Formula & Symmetry & Case & experiment & Functional & Remark & Result \\
\hline
Cd$_{2}$HgMgTe$_{4}$ & Cm & Cu dopant on a Cd site (site 2 of 2), Cu doping level: 12.5% & - & PBE & - & calculated largest energy gap near the Fermi level 0.577 eV; calculated ε(lowest unoccupied) − ε(highest occupied) 0.000 eV \\
Li$_{2}$N$_{2}$Sn & P$\bar{3}$m1 & (10$\bar{1}$1) facet, slab thickness = 7.6 Å & - & PW91 & - & surface energy per unit area 0.82 J/m2 \\
high-temperature tetragonal niobium oxide phosphate & - & Si dopant on a P site, 1/4 substitution & - & PBE & doubtful: the moment doesn't fit the electron count, so bands are partly filled on this k-mesh & total spin magnetic moment of the cell 0.822 Bohr magnetons; maximum atom-resolved spin moment 0.051 Bohr magnetons \\
wurtzite indium(III) phosphide & P6$_{3}$mc & (10$\bar{1}$0) facet, slab thickness = 7.3 Å & InP (phase not stated): ionisation energy 5.69 eV (photothreshold) & PBE & - & VBM depth below vacuum 5.22 eV \\
PbCl2-type barium dichloride & - & (010) facet, slab thickness = 9.3 Å & - & PBE+D3(BJ) & - & VBM depth below vacuum 6.68 eV \\
HfW$_{4}$Zr & F$\bar{4}$3m & neutral antisite Zr on the Hf sublattice, 24 atoms/cell & - & revPBE & - & D(E) averaged from about 0.4 eV below to about 0.4 eV above E$_{F}$ 0.484 states/eV per atom \\
rhombohedral graphite (carbon) & - & neutral vacancy, 32 atoms/cell & - & PBEsol & doubtful: the moment doesn't fit the electron count, so bands are partly filled on this k-mesh & total spin magnetic moment of the cell 0.889 Bohr magnetons; maximum atom-resolved spin moment 0.093 Bohr magnetons \\
fcc platinum & - & neutral Pt interstitial, pure-element reservoirs, 27-atom supercell & - & MACE-MPA-0 (machine-learned potential) & - & defect formation enthalpy ΔH$_{f}$ 7.87 eV \\